Calculated properties

1. gas-phase dissociative electron attachment e⁻ + SbH2Me → SbHMe + H⁻: CCSD(T)//ωB97X-D3(BJ) (remark: not checked against measurements) thermochemical threshold Eth(0 K) 2.07 eV
2. In-Ga-O in the amorphous phase (In:Ga at. ratio 3:1), O atom (bonded to 1 In and 2 Ga; 2.94 Å from the defect) at interstitial H (charge -1; as a hydroxyl; nearest metals Ga at 2.4 Å, Ga at 2.5 Å, In at 2.7 Å, Ga at 2.8 Å and In at 3.0 Å): LAK on r2SCAN geometries (remark: such values missed their lab check; a learned potential made the glass; it may ionize in a larger cell; metals trap two of the electrons, and in HSE06 such forms are almost never as stable as charge +1; includes a lasting rearrangement of the glass) ¹⁷O quadrupolar coupling constant C_Q 4.89 MHz
3. aqueous [La(C2H3O2)(H2O)8]²⁺, tricapped trigonal prismatic, singlet, ligand bound by 1 carboxyl O; ligand, in any protonation state: acetate: ωB97M-V/SMD//B3LYP-D4 with no outer waters partial charge on La from IAO population analysis 1.71 e, intrinsic atomic orbital charge on the acetate ligand -0.65 e, mean IAO charge of the aqua ligands 0.12 e, IAO charge on the most positive H 0.426 e
4. gas-phase ligand exchange SiH3N(CH3)2 + AlH(CH3)2 → SiH4 + Al(N(CH3)2)(CH3)2: transition-state theory with Eckart tunneling on ωB97M-V//ωB97X-D3(BJ) (remark: not checked against measurements; overstated, as the saddle lies below the reactants) log₁₀ of the rate coefficient in cm³ molecule⁻¹ s⁻¹ at 100 °C in the high-pressure limit -10.5, log₁₀ of the rate coefficient in cm³ molecule⁻¹ s⁻¹ at 200 °C in the high-pressure limit -11.6, log₁₀ of the rate coefficient in cm³ molecule⁻¹ s⁻¹ at 300 °C in the high-pressure limit -12.3, log₁₀ of the rate coefficient in cm³ molecule⁻¹ s⁻¹ at 400 °C in the high-pressure limit -12.8
5. 4H-silicon carbide, interstitial nitrogen, N↑ − N↓ equivalent to 1 μB at q = +2 and 0 μB at q = +1: DFT-HSE06 configuration-coordinate difference ΔQ between the q = +2 and q = +1 equilibrium geometries 0.93 amu^½ Å, largest atomic displacement between the +2 and +1 charge states 0.08 Å
6. indium phosphide, oxygen-for-phosphorus substitution, charge 0, spin 1/2, about Td symmetry, nucleus: In with 1 O at 2.31 Å and 3 P at 2.58 to 2.59 Å, 2.31 Å from the atom with the most spin, mean of 4 alike: DFT-HSE06 integrated spin magnetization in the atom's Voronoi volume 0.091 electrons, PAW-sphere s spin population of the atom 0.033 electrons, p-orbital spin population in the atom's PAW sphere 0.047 electrons, atomic d spin population ρd (PAW sphere) -0.001 electrons
7. dissociation of gaseous InH(NH2)2⁻ into InH(NH2) and NH2⁻: ωB97M-V//ωB97X-D3(BJ) (remark: not checked against measurements) ΔE of dissociation at 0 K 2.81 eV
8. two-atom system of uncharged Ne and Sr in free space, lowest-energy electronic solution found, head-on encounter, energy as ECM: scalar-relativistic LDA (remark: not checked against measurements) closest-approach distance at 1 eV 2.022 Å, closest-approach distance at 3 eV 1.768 Å, closest-approach distance at 10 eV 1.486 Å, closest-approach distance at 30 eV 1.209 Å, closest-approach distance at 100 eV 0.906 Å, closest-approach distance at 300 eV 0.681 Å
9. gaseous Mo(C4H7)(C5H5)(CO)2 (C4H7 has SMILES C=C([CH2-])C), from the crystal with space group P21/c, 4 formula units per primitive cell, hypothetical packing copied from the Cr analogue: rev-vdW-DF2 dipole moment magnitude 4.90 D, average length of the Mo–C bonds 2.266 Å
10. Cu(111) (clean surface), S atom (bonded to H and C, and to Cu of the surface) of intact adsorbed MeSH, coverage = 1.14/nm2: r2SCAN ΔSCF on r2SCAN+rVV10 geometries (remark: its lab check passed, but had no case like this) EB(S 2p3/2) (EF = 0, calibrated to one experimental line) 163.78 eV
11. (301)[010] symmetric tilt boundary of C11b-MoSi2: RPBE (remark: not checked against measurements) work of separation per unit area 3.27 J/m2
12. nitrogen interstitial in the subsurface region of Mo(110), N coverage of 1.8 atoms/nm², most favorable site 2.15 to 4.3 Å beneath the surface: rev-vdW-DF2 maximum displacement of the host atoms 0.51 Å, elastic energy of the host crystal 1.51 eV
13. F⁻ attack on a GeF3-SnH3 cluster representing GeSn with Ge–Sn bond rupture in aqueous medium, 3 extra explicit H2O, [etchant] = 1 M, associative pathway: ωB97M-V/C-PCM//B3LYP-D4 (remark: this method missed its lab check) Δ‡G at 25 °C (greatest increase from the reactants or any preceding local minimum) 103.0 kJ/mol, base-10 logarithm of the per-bond Eyring rate in s⁻¹ at 25 °C and an etchant concentration of 1 mol L⁻¹ -5.2
14. unpassivated Ge(100) p(2×2) surface with buckled dimers, reaction HfCl3* → HfCl2* + Cl* (further dissociation; following HfCl4 → HfCl3* + Cl*; the grafted Hf is bonded to two Ge of the surface), slab model with a 1.28 nm² lateral cell: RPBE//r2SCAN+rVV10 (remark: not checked against measurements) energy barrier 1.56 eV
15. protolytic elimination of HCl from InCl3 + HCOOH to form In(HCOO)Cl2 in the gas phase: transition-state theory with Eckart tunneling on r2SCAN-D4//ωB97X-D3(BJ) (remark: the same calculation in ωB97M-V missed its lab check on rates; overstated, as the saddle lies below the reactants) log₁₀ of the rate coefficient in cm³ molecule⁻¹ s⁻¹ at 100 °C in the high-pressure limit -12.4, log₁₀ of the rate coefficient in cm³ molecule⁻¹ s⁻¹ at 200 °C in the high-pressure limit -12.7, log₁₀ of the rate coefficient in cm³ molecule⁻¹ s⁻¹ at 300 °C in the high-pressure limit -12.9, log₁₀ of the rate coefficient in cm³ molecule⁻¹ s⁻¹ at 400 °C in the high-pressure limit -13.0
16. Pca2_1 ZrO2:(Gd,Ge) with 12.5% Gd and 6.25% Ge on the cation sublattice and 3.12% charge-compensating V_O on the O sublattice, unstressed, one Zr26Gd4Ge2O62 special quasi-random structure, single-domain, long axis labelled 1, positive 3 along the polarization relative to the fluorite parent phase: DFT (LDA) (remark: not checked against measurements; the polar phase is strongly distorted; functionals disagree widely) piezoelectric tensor component e33 -1.11 C/m²
17. reaction Al(Me-amd)* → Al* + Me-amd* on Al/Sc-terminated Al3Sc(111), Me-amd: N,N'-dimethylacetamidinate: harmonic transition-state theory on optB88-vdW//rev-vdW-DF2 (remark: the same calculation in rev-vdW-DF2 missed its lab check on barriers) log10(kf/s⁻¹) at 200 °C 8.0, log10(kf/s⁻¹) at 300 °C 8.8, log10(kf/s⁻¹) at 400 °C 9.4, log10 of the reverse reaction rate per site in s⁻¹ at unit coverages and 300 °C 7.9
18. gaseous MoCp(CO)2(NO)⁺, doublet, cation of: dicarbonyl(cyclopentadienyl)(nitrosyl)molybdenum: ωB97X-D3(BJ) ρ_spin per CO ligand (Hirshfeld) 0.14, Hirshfeld spin population on the nitrosyl ligand -0.21
19. dissociation step NO(a) → N(a) + O(a) on the C49-TiSi2(021) slab terminated by Si (bulk cell a < c < b): rev-vdW-DF2 (remark: this method missed its lab check; the surface itself rearranges) forward barrier Ea,fwd, referenced to the adsorbed reactant 0.06 eV
20. interstitial H in amorphous In-Ga-Zn oxide (In:Ga:Zn = 3:1:2): HISS (remark: a learned potential made the glass; not checked against measurements) between-sample standard deviation of the +1/-1 thermodynamic transition level, with each charge state at its energetically most favorable site and the -1 state restricted to the hydride 0.08 eV
21. InGaZnO4 in the amorphous phase, O atom (bonded to 1 Ga and 3 Zn; 3.75 Å from the defect) at an O vacancy holding one H (charge -1; as H on metal; the missing O was bonded to 1 In and 3 Zn; nearest metals In at 1.4 Å, Zn at 2.2 Å, Zn at 2.4 Å, Zn at 3.0 Å and In at 3.2 Å): DFT-r2SCAN (remark: such values missed their lab check; a learned potential made the glass; metals trap two of the electrons, and in HSE06 such forms are almost never as stable as charge +1; includes a lasting rearrangement of the glass; the sign means little, as η is near 1) ¹⁷O quadrupolar coupling constant C_Q 3.50 MHz, asymmetry parameter of the nuclear quadrupole interaction 0.93
22. amorphous SiO2 film surface with an areal OH density of 4.1/nm², reaction O-[C4H12NSi]* + Hf(OiPr)4 → O-Hf(OiPr)3* + [C4H12NSi]OiPr (Hf(OiPr)4 = tetraisopropoxohafnium) at a full inhibitor layer of bis(dimethylamino)dimethylsilane (bound by SiMe2(NMe2)2 + H* → SiC4H12N* + C2H7N; 2.1 per nm²), less one molecule per cell,, in-plane cell area 1.45 nm², pressure of the gas 10 Pa: transition-state theory on rev-vdW-DF2//r2SCAN+rVV10 (remark: not checked against measurements; an unconfirmed saddle; crowded by its periodic images; one patch of a glass that a learned potential made; the reference layer relaxed to a lower form; the slab has a lower form; with estimated vibrations) log k (base 10, k in s⁻¹) for the surface reaction from the adsorbed state at 250 °C -5.2
23. Ni-site Ru at the (110) twin boundary in NiSi (MnP structure type), 0.68 nm² per solute atom: RPBE (remark: not checked against measurements; the fracture surfaces are metastable) solute-induced change in the work of separation per solute atom in the Rice-Wang model, lowest-energy site on either fracture surface (negative = embrittling) 0.18 eV
24. Ta5Ge3 (I4/mcm), r2SCAN structure: PBEsol + Boltzmann transport with a constant mean free path (remark: not checked against measurements) transverse orbital magnetoresistance Δρ/ρ at Bλ = 100 T nm (averaged over three axes) 4.2 %, transverse orbital magnetoresistance Δρ/ρ at Bλ = 1000 T nm (averaged over three axes) 76 %, orbital contribution to the longitudinal magnetoresistance at Bλ = 100 T nm, averaged over x, y and z 2.1 %, orbital contribution to the longitudinal magnetoresistance at Bλ = 1000 T nm, averaged over x, y and z 31 %